Simulation summary

At the rev-vdW-DF2 level, Ti in place of one Mo atom 4.6 Å below the Si-terminated hexagonal MoSi2(10-11) surface shows a shortest Ti–Mo distance of 3.14 Å.